First-principles data

Calculations on an isolated sheet of rhombohedral Sb2Te3 [R-3m, No. 166] (layer count 1) with HSEsol yield a conduction band minimum below the vacuum level of 4.3 eV.
With PBE+D3(BJ), we obtain for gallium incorporated on the zinc sublattice in CdZnSSe [R3m, No. 160] (on 1 of 7 sublattice sites) (remark: doubtful: it includes the strain energy of another functional's geometry) a substitution energy E_sub of 1.0 eV.
Calculations on In3AlGa2As3Sb3 [P31m, No. 157] with r2SCAN (remark: doubtful: it includes the strain energy of another functional's geometry) yield a ΔE_mix vs. P3m1 InGaAsSb and P3m1 InAlAsSb of 1.839 meV per atom.
With rev-vdW-DF2, we obtain for an isolated sheet of Hf2SSe2Te [Pm, No. 6] (layer count 1) a conduction band minimum below the vacuum level of 5.0 eV.